Computed values

LAK on r2SCAN geometries run on amorphous gallium zinc oxide with an atomic Ga:Zn ratio of 1:2, Zn atom (bonded to 4 O; 3.90 Å from the defect) at an O vacancy (charge +2; the missing O was bonded to 1 Ga and 2 Zn; nearest metals Zn at 2.1 Å, Zn at 2.1 Å, Ga at 2.5 Å, Zn at 2.9 Å and Zn at 3.3 Å) (remark: such values missed their lab check; a learned potential made the glass; includes a lasting rearrangement of the glass) finished: zinc-67 quadrupolar coupling C_Q = -11.4 MHz
LAK on r2SCAN geometries run on amorphous gallium zinc oxide with an atomic Ga:Zn ratio of 1:5, Zn atom (bonded to 4 O; 2.77 Å from the defect) at interstitial H (charge -1; as H on metal; nearest metals Zn at 1.7 Å, Zn at 1.7 Å, Zn at 2.2 Å, Zn at 2.8 Å and Zn at 3.4 Å) (remark: such values missed their lab check; a learned potential made the glass; usually not the lowest form at this charge) finished: zinc-67 quadrupolar coupling C_Q = 14.1 MHz